With r2SCAN, we obtain for an Ar interstitial defect (Arᵢ) in tetragonal rutile tin dioxide an Ar–Sn nearest-neighbour bond length for charge +2 of 2.46 Å and an Ar–O nearest-neighbour bond length for charge 0 of 2.37 Å.